Simulation summary

When hexagonal ScRh6P4 (space group P-6, No. 174) is calculated with r2SCAN, the density of states within about 0.4 eV of the Fermi level is 0.445 states/eV per atom.

When a neutral Ni_Cu center in tetragonal Ru2Ni3CuAl6 (space group P4mm, No. 99) (48-atom cell) is calculated with r2SCAN+rVV10, the density of states within about 0.4 eV of the Fermi level is 0.420 states/eV per atom.